DFT (PBEsol) gives TlPaO₃ (Pm3̄m) a mass per unit volume of 9.73 g/cm^3 and an energy relative to competing phases of -28 meV per atom.
DFT (r2SCAN) predicts that PbAl₄O₇ (C2/c) has a mass per unit volume of 4.46 g/cm^3 and an atomization energy per atom of 6.02 eV atom⁻¹.
revTPSS gives YFeSi (P4/nmm) a mass per unit volume of 5.55 g/cm^3 and a D(E_F) of 0.84 per eV per atom.
DFT (r2SCAN) gives ZnIn₂SnO₆ (R3) a mass per unit volume of 7.02 g/cm^3, an energy relative to competing phases of 40 meV per atom and an atomization energy per atom of 4.43 eV atom⁻¹.
DFT (r2SCAN) gives CrZn5 (Cmmm) a mass per unit volume of 7.39 g/cm^3, an energy relative to competing phases of 53 meV per atom, an atomization energy per atom of 1.80 eV atom⁻¹ and a D(E_F) of 0.32 per eV per atom.
DFT (r2SCAN) gives CdGaSbS (R3m) a mass per unit volume of 5.14 g/cm^3, an energy relative to competing phases of 13 meV per atom and an atomization energy per atom of 2.86 eV atom⁻¹.
DFT (r2SCAN) gives AgMgInSe₃ (Cm) a mass per unit volume of 4.87 g/cm^3, an energy relative to competing phases of 19 meV per atom and an atomization energy per atom of 3.26 eV atom⁻¹.
DFT (r2SCAN) gives Mn₄Co₅Ga (P4/mmm) a mass per unit volume of 8.37 g/cm^3, an energy relative to competing phases of 60 meV per atom, an atomization energy per atom of 4.08 eV atom⁻¹ and a D(E_F) of 0.63 per eV per atom.